r2SCAN meta-GGA predicts that Sn substituting for In (site 6 of 6) in In6N5P (space group P3m1) (5.56% Sn) has an a-axis length of 3.643 angstrom, a lattice parameter c of 17.89 angstrom, a mean dopant–neighbour distance over the 4 closest atoms of 2.122 angstrom and a ΔV/V (per-atom volumes) of 0.467 %.

rev-vdW-DF2 gives In replacing Sn (site 2 of 2) in monoclinic Ag5CuSn2 (space group Pm) (1 out of 8) (remark: doubtful: it includes the strain energy of another functional's geometry) a substitution energy E_sub of -0.4 eV.

MACE-MPA-0 (machine-learned potential) gives cubic Fe3HgC (space group Pm-3m) an atomic volume of 12 Å^3/atom.

GGA-PBEsol predicts that the rhombohedral SrCdF4(11-20) surface (space group R-3m) (film thickness 5.9 Å) has an ionization energy of 6.5 eV.

GGA-PBEsol gives Au replacing Rh in tetragonal Ti2Ru3RhAl2 (space group P4/mmm) (1 out of 4) a substitution energy E_sub of 1.0 eV.

r2SCAN meta-GGA predicts that rhombohedral MgGeBr6 (space group R3) (remark: doubtful) has an orientationally averaged effective hole mass (harmonic average) of 1.509 mₑ.

LDA (VWN) gives a film, in (110) orientation, of IrCoAl2 (about 8 Å thick, with germanium in place of the outermost aluminum) a density of states N(E) averaged over approximately EF ± 0.2 eV of 0.526 states/eV per atom.

GGA-PBE gives the monoclinic CdZnSe2(010) surface (space group Cm) (film thickness 10.3 Å) (remark: doubtful: it includes the strain energy of another functional's geometry) a surface energy of 0.2 J/m2.

GGA-PBE gives the NiAs-type CrSb(11-20) surface (film thickness 8.0 Å) a surface energy of 1.0 J/m2.

r2SCAN meta-GGA predicts that the (010) surface of Bi2Sb2S3Te3 (space group Cm) (4.1 Å film) has an ionization energy of 5.2 eV.

GGA-PBE predicts that a neutral S-site vacancy in a sheet of WSSe (36-atom supercell, referenced to the pure elements) (remark: doubtful: it includes the strain energy of another functional's geometry) has an E_f of 3.0 eV.

GGA-PBE gives rhombohedral GaAlB3N5 (space group R3m) (remark: doubtful: it includes the strain energy of another functional's geometry) a ΔEf of -0.7 eV/atom.

GGA-PBEsol gives a neutral Au-site vacancy in rhombohedral PdAu (space group R-3m) (Pd-rich limit, 32-atom supercell under +0.75% (0001) biaxial strain ({111} of the parent cubic lattice)) (remark: doubtful) an E_f of 1.3 eV.

PET-MAD-S 1.6 (machine-learned potential) gives the (100) surface of Ga4AlP5 (space group I-4m2) (7.7 Å film) a surface energy of 0.9 J/m2.

MEAM (force field) predicts that the (001) surface of Al (space group Fm-3m) (6.1 Å film) has a surface energy of 0.8 J/m2. In the lab, Al (Fm-3m) shows a mean surface energy of 0.98 J/m² (solid-vapor surface).

GGA-PBE predicts that the (010) surface of VGeO4 (space group Cmmm) (9.7 Å film) has a net magnetic moment μ of 0.2 μB/atom.